DFT (r2SCAN) predicts that a Zn atom (bonded to 4 O; 2.75 Å from the defect) at interstitial H (charge +1; as a hydroxyl; nearest metals Ga at 2.5 Å, Zn at 2.7 Å, Zn at 2.7 Å, In at 2.8 Å and Zn at 2.8 Å) in amorphous InGaZnO4 (cooled at 3 K/ps) (remark: not checked against measurements; a learned potential made the glass; without the cell's charged background, about 0.2 eV higher per unit of positive charge; with the core hole its sign may differ) has a Zn 1s binding energy shift in the initial-state approximation, relative to the Zn mean in the pristine film of 0.18 eV and an initial-state zinc 1s core-electron binding energy minus that of the same atom without the defect of 0.08 eV.